{"formula": "cyclo[CH(SiI2)CHCHCHCH]* on Co/Si-terminated CoSi(100)", "xc": "rev-vdW-DF2", "remark": "a bond is so stretched that an adsorbate may be little more than its pieces", "Si-I bond length within the adsorbate [Å]": 2.67, "Si-C bond length within the adsorbate [Å]": 1.91, "longest C-C bond length within the adsorbate [Å]": 1.55}
{"formula": "Al(CH3)3I* fragmentation step giving Al(CH3)2I* + CH3* on an Cu(111) slab", "xc": "harmonic transition-state theory on rev-vdW-DF2", "remark": "this method missed its lab check on barriers", "log10 of the backward rate constant in s⁻¹ (300 °C, per site at unit coverages)": 3.3}
{"formula": "host In-O bond close to the interface of an amorphous Al2O3 film on amorphous InGaZnO4", "case": "3.3 Å into the amorphous InGaZnO4 from interface 2, total charge 0, reaction: In-O + H2 → In-H + H-O", "xc": "HISS + transition-state theory with a kT/h prefactor", "remark": "one path at one site in one model; may include a change elsewhere in the stack; the products have a lower arrangement; not checked against measurements", "log10 of the zero-point-corrected reverse rate per second (at 125 °C)": 9.0, "log10 of the zero-point-corrected reverse rate per second (at 400 °C)": 10.8}
{"formula": "single hydrogen atom at an oxygen vacancy site in a-In2O3", "xc": "DD-PBE0", "remark": "a learned potential made the glass; not checked against measurements; in r2SCAN it would probably ionise first at most sites", "standard deviation over sites of the lowest single-hop barrier (charge +1, H moves among the metals) [eV]": 0.61}
{"formula": "reaction Ti(CH3)2(Cp)* → Ti(CH3)2* + (Cp)* on Si-terminated C49-TiSi2(021) (axes a < c < b)", "xc": "harmonic transition-state theory on optB88-vdW//rev-vdW-DF2", "remark": "the same calculation in rev-vdW-DF2 missed its lab check on barriers; a bond is so stretched that an adsorbate may be little more than its pieces", "log10 of the backward rate constant in s⁻¹ (300 °C, per site at unit coverages)": 4.4}
{"formula": "ZnGaInO4", "sg": "P2/m", "case": "H interstitial defect adjacent to the Ga vacancy, Ga and Zn ordered in rows, charge -1, spin 1/2, about C1 symmetry, nucleus: Zn with 4 O at 1.96 to 2.00 Å, 2.0 Å from the atom with the most spin", "xc": "r²SCAN on HSE06 geometries", "remark": "this charge is never the stable one; the isotropic part lacks core polarization", "isotropic ⁶⁷Zn hyperfine coupling a [MHz]": -17.4, "axial ⁶⁷Zn hyperfine coupling b (A∥ = a + 2b) [MHz]": -2.31}
{"formula": "HF-induced splitting of GeH2(SiH3)-OH (SiGe model cluster) at its Ge–O bond under aqueous conditions", "case": "associative pathway, 3 additional explicit waters, etchant concentration 1 mol/L", "xc": "ωB97M-V/C-PCM//B3LYP-D4", "remark": "this method missed its lab check", "Gibbs energy of the reactant complex relative to the separated reactants (25 °C) [kJ/mol]": 18.5, "Gibbs energy of the first transition state relative to the separated reactants (Ge-F forms and 4 H transfers, 25 °C) [kJ/mol]": 70.0, "Gibbs energy of the intermediate relative to the separated reactants (adduct, 25 °C) [kJ/mol]": 4.6, "Gibbs energy of the product complex relative to the separated reactants (25 °C) [kJ/mol]": 4.4}
{"formula": "gaseous HfI3", "case": "name: hafnium triiodide", "xc": "ωB97X-D3(BJ)", "harmonic wavenumber (mode 1 of 6 in ascending order) [cm-1]": 33, "harmonic wavenumber (mode 2 of 6 in ascending order) [cm-1]": 40, "harmonic wavenumber (mode 3 of 6 in ascending order) [cm-1]": 42, "harmonic wavenumber (mode 4 of 6 in ascending order) [cm-1]": 172, "harmonic wavenumber (mode 5 of 6 in ascending order) [cm-1]": 236, "harmonic wavenumber (mode 6 of 6 in ascending order) [cm-1]": 236}
{"formula": "capture of a free electron by vapor-phase Ni(CO)3(NH3) with dissociation to Ni(CO)3⁻ + NH3", "xc": "r²SCAN-D4//ωB97X-D3(BJ)", "remark": "not checked against measurements", "thermochemical threshold energy at 0 K [eV]": -0.68}
{"formula": "InSb", "sg": "F-43m", "case": "(111) coherent twin boundary, rotation-type twin, normal tensile strain ε_⊥ = 3%, enthalpy at the fixed stress of that strain, twin-to-twin separation 35 Å", "xc": "TASK on r²SCAN geometries", "remark": "not checked against measurements", "calculated band gap without the fault [eV]": 0.141}
{"formula": "Sr-deficient SrHfO3 perovskite (1 Sr vacancy and 2 H on interstitial sites per 8 f.u.)", "case": "lowest-energy ordering sampled, stress-free Pm structure, pseudocubic axes labeled so that a ≤ b ≤ c", "xc": "LDA", "remark": "not checked against measurements", "lattice constant a [Å]": 4.003, "lattice constant b [Å]": 4.049, "lattice constant c [Å]": 4.056, "volume per formula unit [Å³]": 65.73, "mean bond angle at the anions that join octahedra [degrees]": 155.0, "largest deviation of a cell angle from 90° [degrees]": 0.3}
{"formula": "ScAl3", "case": "(332) facet, L12 structure, unreconstructed, vicinal to (111), second lowest-energy edge termination in PBEsol at midway chemical potentials, whose least coordinated atom is Sc with 7 neighbours, with 0.33 more Sc atoms per period than the crystal and its terraces would have", "xc": "PBEsol", "remark": "not checked against measurements", "surface energy (chemical potentials midway between the pure elements' limits) [J/m2]": 1.53}
{"formula": "clean (100)-oriented TiN surface", "case": "surface Ti atom (bonded to 5 N, and to N of the adsorbate; level with the adsorbate-free surface's top heavy atom; one of 2 alike) beside intact adsorbed Zr(NMe2)4, adsorbed at a surface density of 0.86 × 10¹⁴ per cm²", "xc": "r²SCAN+rVV10", "shortest bond length Ti-N [Å]": 2.09, "longest bond length Ti-N [Å]": 2.16, "bond length Ti-N (to the adsorbate) [Å]": 2.29}
{"formula": "OH-terminated amorphous SiO2 (4.1 OH nm⁻²)", "case": "reaction [C8H11O2Si]* + Ru(tmm)(CO)3 → [C8H11O2Si]Ru(tmm)(CO)2* + CO (Ru(tmm)(CO)3 = tricarbonyl(trimethylenemethane)ruthenium) at a full inhibitor layer of trimethoxy(phenyl)silane (bound by SiPh(OMe)3 + H* → SiC8H11O2* + CH4O; 2.1 per nm²), less one molecule per cell,, 1.45 nm² periodic slab model", "xc": "optB88-vdW//r²SCAN+rVV10", "remark": "not checked against measurements; one patch of a glass that a learned potential made; the reference layer relaxed to a lower form; the separated products may be too high; the slab has a lower form", "reaction energy (from the separated reactants to the separated products) [eV]": 1.11}
{"formula": "rhombohedral (R3m) InGaZnO4 in which 6.25% of the Zn is replaced by Ti ([Ti] = 7.7×10²⁰ cm⁻³)", "case": "Ga/Zn layer-ordered crystal, periodic neutral dopants, pristine r2SCAN cell, no SOC", "xc": "LAK on r²SCAN geometries", "remark": "not checked against measurements", "Fermi level above the conduction band edge (undoped host with as many electrons in jellium) [eV]": 1.390}
{"formula": "gaseous Rh(NMe2)2", "case": "name: bis(dimethylamido)rhodium", "xc": "ωB97M-V without VV10//ωB97X-D3(BJ)", "dipole moment [D]": 1.06}